Calculated properties

According to r2SCAN+U+rVV10 shifted to the HSE06 gap, NiCu2Br8 [P-1] has a n at 589 nm along the indicatrix axis 33° from the crystallographic c axis of 2.03, a refractive index at 589 nm for light polarized at 32° to b of 1.87 and an index of refraction at 589 nm along a principal axis tilted 29° from a of 3.26. At the r2SCAN+U shifted to the HSE06 gap level, BaGeMoO5 [C2/c] shows a n(589 nm) of 1.53. According to r2SCAN+rVV10 shifted to the HSE06 gap, Tl2CuAuCl6 [I4/mmm] has a n(589 nm) of 1.39. At the r2SCAN+U shifted to the HSE06 gap level, LiMn2P2O8 [P2_1] shows a n(589 nm) of 0.98. According to r2SCAN+rVV10 shifted to the HSE06 gap, Ru2OBr8 [C2/m] has a n(589 nm) of 2.39. At the r2SCAN+U shifted to the HSE06 gap level, Mo8Sr5Ba3O24 [P222] shows a n(589 nm) of 2.26. According to r2SCAN shifted to the HSE06 gap, CuNa2KF8 [P-1] has a n(589 nm) of 1.29. At the r2SCAN+rVV10 shifted to the HSE06 gap level, O2ZrF5 [Cmmm] shows a n(589 nm) of 1.37. At the r2SCAN+rVV10 shifted to the HSE06 gap level, C24H12B2N4S4 [P-1] shows a n(589 nm) of 2.56. At the r2SCAN shifted to the HSE06 gap level, Rh2GaBa5O11 [Pnma] shows a n(589 nm) of 1.53 and a direct absorption coefficient at 589 nm of 4.7 per μm. At the r2SCAN+rVV10 shifted to the HSE06 gap level, C31H26N2O4S2 [P1] shows a n(589 nm) of 1.78 and a direct absorption coefficient at 589 nm of 6.1 per μm. At the r2SCAN shifted to the HSE06 gap level, Hg3KRb2F12 [P-1] shows a n at 589 nm along the indicatrix axis 32° from the crystallographic c axis of 0.92, an index of refraction at 589 nm along a principal axis tilted 28° from a of 1.46 and a refractive index at 589 nm for light polarized at 44° to b of 1.57. At the r2SCAN+rVV10 shifted to the HSE06 gap level, Re2OCl8 [C2/m] shows a n(589 nm) of 2.19. At the r2SCAN+U shifted to the HSE06 gap level, Ba5V5O14 [C2/m] shows a n at 589 nm along the indicatrix axis 10° from the crystallographic c axis of 0.49, a principal refractive index at 589 nm (axis close to the bc-plane normal) of 1.27 and a refractive index along the b axis at 589 nm of 1.15. According to r2SCAN+U shifted to the HSE06 gap, MgTi3O6 [R-3] has a n(589 nm) of 2.30. At the r2SCAN shifted to the HSE06 gap level, copper(II) carbodiimide (CuCN2) [Cmcm] shows a n(589 nm) of 3.93 and a birefringence at 589 nm of 5.459. At the r2SCAN shifted to the HSE06 gap level, Bi2Ag5F12 [C2/m] shows a n(589 nm) of 1.24. According to r2SCAN+rVV10 shifted to the HSE06 gap, C17H16N2S [P-1] has a n at 589 nm along the indicatrix axis 46° from the crystallographic c axis of 1.62, an index of refraction at 589 nm along a principal axis tilted 38° from a of 1.96 and a refractive index at 589 nm for light polarized at 43° to b of 5.92. At the r2SCAN shifted to the HSE06 gap level, Rb4LiAg3F12 [Im-3m] shows a n(589 nm) of 1.22. At the r2SCAN+rVV10 shifted to the HSE06 gap level, PuTl3Rb3Br8 [R-3m] shows a n(E ⊥ c) at 589 nm of 1.83 and an index of refraction along c at a wavelength of 589 nm of 1.92. According to r2SCAN+U shifted to the HSE06 gap, Ti2LaSr3O8 [P1] has a n(589 nm) of 1.39.